{"compound": "La3MgTi4O12", "space_group": "P1", "method": "r²SCAN+U", "5d-projected electron count per La site in the occupied bands": 1.2, "mean energy of the filled lanthanum 5d states measured from the valence band edge [eV]": -5.43, "4f-projected electron count per La site in the occupied bands": 0.2, "mean energy of the filled lanthanum 4f states measured from the valence band edge [eV]": -4.34, "3d-projected electron count per Ti site in the occupied bands": 2.1, "mean energy of the filled titanium 3d states measured from the valence band edge [eV]": -4.19}
{"compound": "La2CuIn2", "space_group": "C2/m, no. 12", "method": "r2SCAN meta-GGA", "enthalpy of formation [eV per atom]": -0.5}
{"compound": "TiPH", "space_group": "P-6m2, no. 187", "method": "r2SCAN meta-GGA", "real dielectric function ε1(633 nm)": 5.6, "optical dielectric constant (imaginary part, 633 nm)": 30}
{"compound": "NiPt5Zn2", "space_group": "Pbam, no. 55", "method": "r2SCAN meta-GGA", "magnetization M [Bohr magnetons per atom]": 0.0}
{"compound": "SrIr2As2", "space_group": "P3221, no. 154", "method": "r2SCAN meta-GGA", "volume [Å^3/atom]": 21}
{"compound": "Ta5Ru4Rh", "space_group": "P4/mmm", "method": "r2SCAN meta-GGA", "optical absorption per unit volume of a small spherical particle in water between 400 and 700 nm [μm²/μm³]": 9.0, "optical absorption per unit volume of a small spherical particle in water between 700 and 1350 nm [μm²/μm³]": 5.2}
{"compound": "YCo4Ge6", "space_group": "I-42m, no. 121", "method": "r2SCAN meta-GGA", "yttrium 4d density of states at the Fermi energy per eV per yttrium atom": 0.28, "cobalt 3d density of states at the Fermi energy per eV per cobalt atom": 0.67, "germanium 4s density of states at the Fermi energy per eV per germanium atom": 0.025, "germanium 4p density of states at the Fermi energy per eV per germanium atom": 0.20}
{"compound": "Mg5CuAu4", "space_group": "P4/mmm, no. 123", "method": "r2SCAN meta-GGA", "enthalpy of formation [eV per atom]": -0.5}
{"compound": "Co3TeO8", "space_group": "P2/c", "method": "r²SCAN+U+rVV10", "volume [Å^3/atom]": 11}
{"compound": "SrLaMg6", "space_group": "Amm2", "method": "r2SCAN meta-GGA", "optical absorption per unit volume of a small spherical particle in water between 400 and 700 nm [μm²/μm³]": 26, "optical absorption per unit volume of a small spherical particle in water between 700 and 1350 nm [μm²/μm³]": 4.7}
{"compound": "Na2Zn2O3", "space_group": "P43212, no. 96", "method": "r2SCAN meta-GGA", "Zn–O nearest-neighbor distance [Å]": 1.91, "Na–O nearest-neighbor distance [Å]": 2.30}
{"compound": "Sr3Ga4Sn2", "space_group": "C2/m, no. 12", "method": "r2SCAN meta-GGA", "elastic tensor component C44 [GPa]": 35.3, "elastic tensor component C55 [GPa]": 37.5, "elastic tensor component C66 [GPa]": 37.8, "elastic tensor component C15 [GPa]": -6.4, "elastic tensor component C25 [GPa]": -7.4, "elastic tensor component C35 [GPa]": -14.9}